Relaxed structures from a DFT study of the aqueous equilibrium [NbO(C6H5O2)(OH)2(H2O)] + C6H6O2 ⇌ [Nb(C6H4O2)(C6H5O2)(OH)2(H2O)] + H2O; ligand, in any protonation state: catecholate

They can include metastable forms and fragments. Learned potentials proposed many of the starting structures.

A dissolved species (12 C, 13 H, 1 Nb and 7 O atoms, singlet), relaxed in B3LYP-D4 in a continuum of water:
33
pbc="F F F"
Nb -1.763 -0.6 -0.69
O -2.739 0.735 0.427
C -2.079 1.811 0.906
C -2.618 2.805 1.721
C -1.783 3.857 2.13
C -0.441 3.902 1.732
C 0.103 2.898 0.915
C -0.725 1.855 0.501
O -0.37 0.822 -0.283
H -3.666 2.756 2.026
H -2.188 4.646 2.768
H 0.195 4.727 2.062
H 1.149 2.924 0.6
O -0.267 -1.63 -1.324
C 1.079 -1.725 -1.336
C 1.833 -1.102 -2.338
C 3.226 -1.217 -2.349
C 3.872 -1.954 -1.352
C 3.127 -2.576 -0.344
C 1.736 -2.463 -0.33
O 0.957 -3.046 0.635
H 1.304 -0.532 -3.105
H 3.803 -0.727 -3.136
H 4.96 -2.049 -1.353
H 3.619 -3.153 0.444
O -3.118 -1.931 -0.381
O -1.08 -1.394 1.391
O -2.364 0.01 -2.399
H -2.733 0.89 -2.579
H -0.767 -0.713 2.008
H -0.33 -2.027 1.283
H 1.507 -3.511 1.287
H -3.44 -2.289 0.461

A dissolved species (12 C, 13 H, 1 Nb and 7 O atoms, singlet), relaxed in B3LYP-D4 in a continuum of water:
33
pbc="F F F"
Nb 2.716 -0.062 -0.114
O 1.878 -1.562 0.88
C 0.64 -2.066 0.695
C 0.079 -3.017 1.554
C -1.229 -3.466 1.334
C -1.98 -2.972 0.262
C -1.423 -2.028 -0.611
C -0.123 -1.59 -0.389
O 0.533 -0.67 -1.174
H 0.672 -3.384 2.394
H -1.663 -4.205 2.012
H -3.002 -3.32 0.099
H -1.991 -1.626 -1.454
O 1.516 1.284 0.72
C 0.214 1.631 0.67
C -0.717 1.067 1.552
C -2.069 1.414 1.484
C -2.507 2.335 0.528
C -1.587 2.912 -0.355
C -0.238 2.566 -0.285
O 0.702 3.108 -1.13
H -0.358 0.341 2.285
H -2.78 0.959 2.178
H -3.562 2.611 0.464
H -1.909 3.635 -1.11
O 4.186 0.197 0.772
O 2.75 1.503 -1.661
O 3.386 -1.153 -1.597
H -0.071 -0.137 -1.716
H 0.287 3.701 -1.778
H 2.009 2.164 -1.6
H 2.854 1.241 -2.59
H 2.792 -1.409 -2.319

A dissolved species (12 C, 13 H, 1 Nb and 7 O atoms, singlet), relaxed in B3LYP-D4 in a continuum of water:
33
pbc="F F F"
Nb -0.892 0.242 0.015
O -0.864 -1.356 1.246
C -0.451 -1.196 2.522
C -0.361 -2.199 3.484
C 0.092 -1.85 4.767
C 0.446 -0.529 5.069
C 0.357 0.48 4.096
C -0.094 0.132 2.825
O -0.235 0.971 1.776
H -0.639 -3.226 3.236
H 0.169 -2.622 5.537
H 0.796 -0.276 6.073
H 0.631 1.514 4.318
O -1.085 0.761 -2.023
C 0.022 0.625 -2.764
C 0.13 0.905 -4.13
C 1.364 0.709 -4.769
C 2.478 0.242 -4.061
C 2.379 -0.042 -2.69
C 1.154 0.152 -2.057
O 0.906 -0.077 -0.747
H -0.742 1.27 -4.679
H 1.452 0.927 -5.837
H 3.431 0.096 -4.575
H 3.236 -0.407 -2.119
O -1.551 -1.607 -1.101
O -0.448 2.446 -0.177
O -2.748 0.727 0.097
H -2.003 -2.278 -0.562
H -3.311 1.043 -0.626
H -0.582 2.969 0.631
H -2.108 -1.43 -1.878
H -0.93 2.885 -0.898

A dissolved species (12 C, 15 H, 1 Nb and 8 O atoms, singlet), relaxed in B3LYP-D4 in a continuum of water:
36
pbc="F F F"
Nb 1.268 -1.338 -0.163
O 1.756 0.032 1.127
C 1.53 0.479 2.381
C 2.501 0.352 3.381
C 2.267 0.854 4.665
C 1.054 1.488 4.954
C 0.076 1.615 3.962
C 0.301 1.113 2.677
O -0.667 1.265 1.729
H 3.443 -0.141 3.129
H 3.034 0.749 5.436
H 0.863 1.886 5.953
H -0.878 2.105 4.171
O -0.443 -0.423 -0.611
C -1.531 -0.15 -1.35
C -2.774 0.048 -0.727
C -3.913 0.361 -1.473
C -3.829 0.477 -2.864
C -2.601 0.274 -3.502
C -1.464 -0.035 -2.756
O -0.242 -0.257 -3.357
H -2.823 -0.045 0.36
H -4.867 0.514 -0.963
H -4.713 0.722 -3.457
H -2.512 0.354 -4.589
O 0.699 -2.594 0.894
O 3.039 -2.075 -0.534
O 1.97 0.312 -1.808
O 0.696 -2.465 -2.054
H -0.468 0.744 0.924
H -0.301 -0.133 -4.319
H 3.592 -1.74 -1.256
H 1.296 0.305 -2.52
H 2.829 0.221 -2.249
H 0.418 -1.846 -2.767
H 1.394 -3.029 -2.426

A dissolved species with 12 outer waters (12 C, 37 H, 1 Nb and 19 O atoms, singlet), relaxed in B3LYP-D4 in a continuum of water:
69
pbc="F F F"
Nb -0.829 0.965 -1.813
O -2.068 1.757 -0.418
C -1.544 2.538 0.554
C -2.269 3.107 1.6
C -1.583 3.873 2.557
C -0.2 4.058 2.46
C 0.531 3.479 1.41
C -0.146 2.714 0.46
O 0.424 2.067 -0.578
H -3.348 2.949 1.662
H -2.139 4.326 3.382
H 0.323 4.658 3.209
H 1.612 3.613 1.333
O 0.743 0.162 -2.548
C 2.043 -0.194 -2.498
C 2.997 0.543 -3.209
C 4.35 0.197 -3.148
C 4.752 -0.891 -2.368
C 3.805 -1.638 -1.659
C 2.447 -1.303 -1.718
O 1.496 -2.005 -1.046
H 2.656 1.395 -3.802
H 5.085 0.782 -3.705
H 5.808 -1.168 -2.308
H 4.111 -2.492 -1.051
O -2.247 -0.192 -2.388
O -0.578 -0.575 -0.191
O -1.104 2.3 -3.119
H -1.912 2.895 -3.161
H -0.555 -0.305 0.764
H 0.211 -1.143 -0.367
H 1.888 -2.632 -0.347
H -2.618 -0.996 -1.913
O 3.557 -2.062 2.708
H 3.549 -2.456 3.593
H 3.056 -1.215 2.797
O -3.735 -0.174 0.767
H -3.168 0.503 0.334
H -3.469 -0.153 1.698
O 2.286 -3.594 0.828
H 1.417 -3.862 1.208
H 2.735 -3.064 1.533
O -4.603 1.24 -2.784
H -3.785 0.704 -2.65
H -5.083 1.17 -1.945
O 2.147 0.307 2.749
H 2.429 0.93 3.436
H 2.443 0.708 1.884
O -3.238 -2.244 -1.038
H -2.429 -2.798 -0.912
H -3.35 -1.697 -0.23
O -0.52 0.023 2.435
H -0.961 0.869 2.611
H 0.444 0.167 2.626
O -0.261 -4.281 1.634
H -0.835 -3.603 2.081
H -0.448 -5.125 2.072
O 2.886 1.292 0.369
H 3.249 0.562 -0.156
H 2.04 1.535 -0.079
O -0.953 -3.808 -1.009
H -0.711 -4.053 -0.085
H -0.222 -3.236 -1.301
O -1.86 -2.365 2.685
H -2.573 -2.273 2.034
H -1.383 -1.503 2.65
O -3.382 3.653 -3.183
H -3.481 4.215 -2.399
H -3.927 2.846 -2.996

A dissolved species with 12 outer waters (12 C, 37 H, 1 Nb and 19 O atoms, singlet), relaxed in B3LYP-D4 in a continuum of water:
69
pbc="F F F"
Nb -0.842 0.819 -1.342
O -1.855 1.815 0.105
C -1.198 2.759 0.819
C -1.709 3.439 1.921
C -0.886 4.373 2.574
C 0.418 4.61 2.124
C 0.933 3.919 1.015
C 0.12 2.992 0.364
O 0.471 2.243 -0.696
H -2.727 3.239 2.264
H -1.271 4.915 3.441
H 1.048 5.337 2.642
H 1.952 4.092 0.661
O 0.673 0.048 -2.226
C 2.018 0.019 -2.352
C 2.643 0.744 -3.373
C 4.033 0.712 -3.517
C 4.803 -0.047 -2.631
C 4.188 -0.774 -1.607
C 2.797 -0.748 -1.455
O 2.157 -1.445 -0.476
H 2.017 1.332 -4.048
H 4.509 1.282 -4.318
H 5.891 -0.08 -2.733
H 4.782 -1.372 -0.912
O -2.16 -0.593 -1.309
O -0.067 -0.315 0.433
O -1.604 1.701 -2.839
H -2.59 1.904 -2.957
H -0.047 0.076 1.344
H 0.815 -0.718 0.243
H 2.783 -1.792 0.239
H -2.272 -1.276 -0.598
O -2.062 -1.411 3.147
H -2.305 -1.757 2.253
H -2.861 -1.476 3.691
O -4.518 2.326 -0.325
H -3.588 2.089 -0.098
H -5.058 1.622 0.065
O -4.201 2.009 -3.052
H -4.418 2.158 -2.1
H -4.341 1.041 -3.179
O -2.369 -2.488 0.616
H -1.519 -2.994 0.567
H -3.072 -3.141 0.48
O 0.153 -3.66 0.679
H 0.646 -2.995 0.171
H 0.23 -3.376 1.631
O -0.143 0.517 2.979
H -0.928 -0.054 3.166
H -0.443 1.437 3.059
O 2.126 -0.96 3.508
H 2.518 -0.753 4.37
H 1.411 -0.296 3.37
O 3.546 -2.338 1.527
H 3.077 -1.886 2.264
H 3.265 -3.283 1.562
O -4.202 -0.765 -3.123
H -3.844 -1.124 -3.949
H -3.439 -0.762 -2.493
O 2.598 -4.954 1.38
H 1.721 -4.699 1.02
H 3.033 -5.443 0.665
O -0.645 0.737 -5.297
H 0.173 0.273 -5.065
H -0.976 1.078 -4.437
O 0.236 -3.02 3.304
H -0.588 -2.494 3.395
H 0.957 -2.37 3.453

A dissolved species with 12 outer waters (12 C, 37 H, 1 Nb and 19 O atoms, singlet), relaxed in B3LYP-D4 in a continuum of water:
69
pbc="F F F"
Nb 0.473 -0.528 1.362
O -0.179 -1.88 2.67
C -1.389 -2.483 2.622
C -1.83 -3.388 3.591
C -3.097 -3.973 3.463
C -3.919 -3.655 2.376
C -3.487 -2.742 1.402
C -2.227 -2.165 1.532
O -1.689 -1.251 0.68
H -1.176 -3.628 4.433
H -3.441 -4.681 4.22
H -4.906 -4.113 2.283
H -4.121 -2.476 0.553
O -0.623 0.943 2.13
C -1.774 1.604 1.917
C -2.977 1.178 2.5
C -4.169 1.869 2.263
C -4.173 3 1.44
C -2.979 3.443 0.858
C -1.79 2.75 1.09
O -0.596 3.131 0.516
H -2.959 0.287 3.131
H -5.096 1.519 2.721
H -5.101 3.544 1.249
H -2.958 4.326 0.215
O 2.026 -0.084 2.064
O 0.237 0.747 -0.339
O 1.064 -1.771 -0.023
H -2.107 -1.165 -0.255
H -0.726 3.497 -0.395
H -0.013 1.665 -0.077
H 0.754 0.85 -1.2
H 0.604 -1.888 -0.891
O -2.953 1.708 -2.008
H -3.333 1.994 -1.162
H -2.153 2.274 -2.111
O 3.435 -2.958 -0.31
H 3.376 -3.911 -0.149
H 2.518 -2.592 -0.175
O -0.035 -1.975 -2.535
H -0.133 -2.884 -2.858
H 0.691 -1.577 -3.079
O 2.062 -0.791 -3.821
H 2.188 -0.871 -4.779
H 2.913 -1.101 -3.397
O -0.676 3.309 -2.172
H -0.659 4.045 -2.803
H 0.08 2.722 -2.414
O 4.534 -0.92 1.247
H 3.679 -0.567 1.588
H 4.267 -1.744 0.782
O 2.258 2.771 1.394
H 2.252 1.839 1.693
H 1.319 2.97 1.225
O 4.288 -1.582 -2.562
H 4.683 -0.814 -2.091
H 4.001 -2.177 -1.832
O 1.419 1.502 -2.499
H 2.238 1.895 -2.092
H 1.7 0.757 -3.084
O -2.486 -0.974 -1.715
H -2.604 -0.002 -1.865
H -1.641 -1.225 -2.152
O 3.465 2.605 -1.136
H 4.143 1.895 -1.043
H 3.056 2.685 -0.242
O 5.236 0.495 -0.942
H 5.03 0.021 -0.09
H 6.184 0.695 -0.91

A dissolved species with 12 outer waters (12 C, 37 H, 1 Nb and 19 O atoms, singlet), relaxed in B3LYP-D4 in a continuum of water:
69
pbc="F F F"
Nb 0.723 -1.49 0.668
O -0.209 -2.849 1.765
C -1.5 -3.225 1.606
C -2.15 -4.113 2.464
C -3.492 -4.44 2.225
C -4.177 -3.885 1.139
C -3.532 -2.988 0.275
C -2.2 -2.667 0.515
O -1.459 -1.782 -0.209
H -1.603 -4.537 3.309
H -4.003 -5.135 2.896
H -5.223 -4.144 0.961
H -4.055 -2.535 -0.57
O -0.185 0.001 1.668
C -1.477 0.376 1.8
C -2.25 -0.098 2.869
C -3.591 0.277 2.995
C -4.175 1.129 2.052
C -3.41 1.606 0.982
C -2.071 1.236 0.853
O -1.325 1.67 -0.226
H -1.783 -0.769 3.592
H -4.181 -0.104 3.832
H -5.223 1.421 2.144
H -3.845 2.267 0.228
O 2.324 -1.395 1.386
O 0.698 0.044 -0.823
O 1.182 -2.678 -0.839
H -1.741 -1.601 -1.179
H -0.929 2.589 -0.052
H -0.027 0.71 -0.666
H 0.694 -0.212 -1.797
H 0.479 -2.936 -1.456
O -1.905 -1.283 -2.669
H -0.981 -1.284 -2.994
H -2.156 -0.324 -2.741
O 0.205 1.979 -4.027
H 0.666 2.566 -3.375
H 0.302 2.412 -4.889
O 1.57 2.264 1.761
H 0.969 1.491 1.697
H 2.138 2.213 0.956
O 4.224 -0.257 -0.378
H 4.956 0.006 0.229
H 3.58 -0.698 0.218
O 5.865 0.598 1.689
H 5.042 0.665 2.237
H 6.177 1.51 1.59
O 1.395 3.514 -2.098
H 1.847 4.287 -2.469
H 2.096 3.01 -1.61
O 3.168 -1.766 -2.572
H 3.696 -1.188 -1.986
H 2.528 -2.184 -1.949
O 3.463 0.535 3.046
H 2.882 1.27 2.756
H 3.095 -0.23 2.55
O 0.769 -0.604 -3.358
H 0.726 0.295 -3.762
H 1.707 -0.898 -3.338
O 3.183 2.242 -0.5
H 3.957 2.804 -0.341
H 3.542 1.315 -0.547
O -0.111 3.912 0.218
H 0.416 3.919 -0.616
H 0.497 3.508 0.879
O -2.283 1.416 -2.816
H -2.036 1.586 -1.88
H -1.473 1.656 -3.319
